Calculated properties

## free-standing (110) slab of polar orthorhombic (Pca21) HfO₂ with 8 cation layers, polar axis c, with 3 × (O replaced by NH) on each face per 36 Å² cell
r2SCAN+rVV10 results
remark: not checked against measurements; sensitive to the arrangement of H; the k-mesh can miss a band edge
average bulk-based EA of the two surfaces: 1.15 eV